First-principles data

Within r2SCAN with spin–orbit coupling, Zr2CrZn (P4/mmm) is found to have a magnetic anisotropy constant of 0.83 MJ/m³, a magnetic anisotropy energy of 0.38 meV per magnetic atom, a magnetic anisotropy field of 7.5 T, a magnetic hardness parameter of 3.67 and a bound on the energy product of 15 kJ/m³.
orthorhombic Hf₄Mn₃Cu (Pmmm, No. 47) was studied in r2SCAN with spin–orbit coupling, where its magnetic anisotropy constant equals 5.18 MJ/m³, its magnetic anisotropy energy equals 1.5 meV per magnetic atom, its magnetic anisotropy field equals 26 T, its magnetic hardness parameter equals 5.08 and its bound on the energy product equals 50 kJ/m³.
Within r2SCAN with spin–orbit coupling, CoPd5Se (P4/mmm) is found to have a magnetic anisotropy constant of 0.073 MJ/m³ and a magnetic anisotropy energy of 0.050 meV per magnetic atom.
trigonal Gd₂O₂Se (P-3m1, No. 164) was studied in r2SCAN with spin–orbit coupling, where its magnetic anisotropy constant equals 0.044 MJ/m³ and its magnetic anisotropy energy equals 0.012 meV per magnetic atom.
tetragonal Fe₄Co (I4/mmm, No. 139) was studied in r2SCAN with spin–orbit coupling, where its magnetic anisotropy constant equals 0.0038 MJ/m³ and its magnetic anisotropy energy equals 0.0003 meV per magnetic atom.
LaHfCo10 (Pmmm) was studied in r2SCAN with spin–orbit coupling, where its magnetic anisotropy constant equals 1.82 MJ/m³, its magnetic anisotropy energy equals 0.19 meV per magnetic atom, its magnetic anisotropy field equals 4.3 T, its magnetic hardness parameter equals 1.43 and its bound on the energy product equals 222 kJ/m³.
La2MnCo2 (Immm) was studied in r2SCAN with spin–orbit coupling, where its magnetic anisotropy constant equals 0.66 MJ/m³ and its magnetic anisotropy energy equals 0.14 meV per magnetic atom.
tetragonal K₂MnCl₂F₂ (I4/mmm, No. 139) was studied in r2SCAN with spin–orbit coupling, where its magnetic anisotropy constant equals -0.049 MJ/m³ and its magnetic anisotropy energy equals -0.044 meV per magnetic atom.
rhombohedral Y₂V₂Fe₁₅ (R-3m, No. 166) was studied in r2SCAN with spin–orbit coupling, where its magnetic anisotropy constant equals 0.31 MJ/m³, its magnetic anisotropy energy equals 0.030 meV per magnetic atom, its magnetic anisotropy field equals 0.54 T, its magnetic hardness parameter equals 0.43 and its bound on the energy product equals 384 kJ/m³.
Within r2SCAN with spin–orbit coupling, Mn2Co3Ge (P-3m1) is found to have a magnetic anisotropy constant of -0.061 MJ/m³ and a magnetic anisotropy energy of -0.0053 meV per magnetic atom.
hexagonal Zr₂Co₃Al (P6₃/mmc, No. 194) was studied in r2SCAN with spin–orbit coupling, where its magnetic anisotropy constant equals 0.19 MJ/m³ and its magnetic anisotropy energy equals 0.034 meV per magnetic atom.
Within r2SCAN with spin–orbit coupling, tetragonal IrPd₄Pt₄ (I4/mmm, No. 139) is found to have a magnetic anisotropy constant of -16.6 MJ/m³ and a magnetic anisotropy energy of -14 meV per magnetic atom.
MnCu4 (I4/m) was studied in r2SCAN with spin–orbit coupling, where its magnetic anisotropy constant equals 0.054 MJ/m³, its magnetic anisotropy energy equals 0.020 meV per magnetic atom, its magnetic anisotropy field equals 0.17 T, its magnetic hardness parameter equals 0.34 and its bound on the energy product equals 84 kJ/m³.
Within r2SCAN with spin–orbit coupling, tetragonal NaGdF₄ (I4₁/amd, No. 141) is found to have a magnetic anisotropy constant of 0.027 MJ/m³ and a magnetic anisotropy energy of 0.014 meV per magnetic atom.
rhombohedral TlCrS₂ (R3m, No. 160) was studied in r2SCAN with spin–orbit coupling, where its magnetic anisotropy constant equals 0.040 MJ/m³ and its magnetic anisotropy energy equals 0.021 meV per magnetic atom.
MoCr2Pt9 (P4/mmm) was studied in r2SCAN with spin–orbit coupling, where its magnetic anisotropy constant equals -1.54 MJ/m³ and its magnetic anisotropy energy equals -0.87 meV per magnetic atom.
V3Te4Se2 (C2/m) was studied in r2SCAN with spin–orbit coupling, where its magnetic anisotropy constant equals 0.44 MJ/m³, its magnetic anisotropy energy equals 0.20 meV per magnetic atom and its magnetic anisotropy field equals 4.6 T.
HfCoZn2 (Pmmn) was studied in r2SCAN with spin–orbit coupling, where its magnetic anisotropy constant equals 0.67 MJ/m³ and its magnetic anisotropy energy equals 0.24 meV per magnetic atom.
Within r2SCAN with spin–orbit coupling, monoclinic VFe₂Pd₆ (C2/m, No. 12) is found to have a magnetic anisotropy constant of 0.49 MJ/m³, a magnetic anisotropy energy of 0.13 meV per magnetic atom, a magnetic anisotropy field of 2.6 T, a magnetic hardness parameter of 1.64 and a bound on the energy product of 45 kJ/m³.
V5Mn4Ga (P4/mmm) was studied in r2SCAN with spin–orbit coupling, where its magnetic anisotropy constant equals -0.22 MJ/m³ and its magnetic anisotropy energy equals -0.021 meV per magnetic atom.
Within r2SCAN with spin–orbit coupling, trigonal Cr₄TiTe₈ (P-3m1, No. 164) is found to have a magnetic anisotropy constant of 0.67 MJ/m³, a magnetic anisotropy energy of 0.35 meV per magnetic atom, a magnetic anisotropy field of 4.1 T, a magnetic hardness parameter of 2.25 and a bound on the energy product of 33 kJ/m³.
Within r2SCAN with spin–orbit coupling, tetragonal MnAg₄Au₄ (I4/mmm, No. 139) is found to have a magnetic anisotropy constant of 0.27 MJ/m³ and a magnetic anisotropy energy of 0.27 meV per magnetic atom.
Within r2SCAN with spin–orbit coupling, tetragonal Mn2NiGa (I-4m2) is found to have a magnetic anisotropy constant of 0.040 MJ/m³ and a magnetic anisotropy energy of 0.0064 meV per magnetic atom.
TiNi4Ir (C2/m) was studied in r2SCAN with spin–orbit coupling, where its magnetic anisotropy constant equals 0.32 MJ/m³ and its magnetic anisotropy energy equals 0.047 meV per magnetic atom.